With optB88-vdW//rev-vdW-DF2, we obtain for the reaction Ru(PhEt)(chd)* → Ru(chd)* + PhEt* on Ru(0001) precovered with 7.5 O per nm² (1.59 nm² cell, PhEt: ethylbenzene, chd: 1,3-cyclohexadiene) (remark: the same calculation in rev-vdW-DF2 missed its lab check on clean surfaces' barriers; any barrier to entering the layer is left out) a transition-state level on the energy profile, with the gas-phase reactant as zero of -0.28 eV.